- Cd1 P1 S4 Tl1 (P2$_{1}$/m): r²SCAN+rVV10 electron mass (at 14° from c) 0.27 m_e, electron mass (along b) 0.43 m_e, electron mass (at 14° from the normal to the bc plane) 0.70 m_e
- Na3AcBi2Se6 (C2/m): r²SCAN+rVV10 electrons per atom (filled shells, Se 4p) 4.8, band centre from the valence band top (filled shells, Se 4p) -1.52 eV
- RbLaPuBr6 (P-31c): r²SCAN+U magnetisation 0.18 T
- RhGa2Ge (Cmcm): r2SCAN shear modulus 37.4 GPa, Young's modulus 101 GPa, Poisson ratio 0.35, density 8.14 g/cm³, hydrostatic bulk modulus 106 GPa, universal anisotropy index 2.4
- Br1 Cl1 K4 O1 (Cmcm): r²SCAN+rVV10 nearest neighbours (K–O) 2.52 Å, nearest neighbours (K–Cl) 3.19 Å, nearest neighbours (K–Br) 3.23 Å
- SrAu2As4 (Fddd): r²SCAN+rVV10 energy of formation -0.42 eV/atom
- Bi2 Ir1 (P2$_{1}$/c): r²SCAN+rVV10 interband ε2 (3 eV) 26, interband ε2 (5 eV) 9.6
- FeCu5 (C2/m): r2SCAN energy of formation 0.09 eV/atom
- Bi4CuTe7 (P-3m1): r²SCAN+rVV10 mean interband ε2 from 800 to 2500 nm 14
- NbIrCuIn (F-43m): r2SCAN calculated band gap 0.39 eV
- Np1 S6 Sc3 (P2$_{1}$/m): r2SCAN electron density of states mass 0.98 m_e, effective density of conduction states at 300 K 2.4e+19 per cm³, distance to the next conduction band of its spin 0.23 eV, distance to the conduction bottom of the other spin 0.12 eV, hole mass 1.6 m_e, hole density of states mass 1.5 m_e
- C$_{8}$H$_{14}$O$_{4}$ (P1): HSE06 calculated band gap 6.88 eV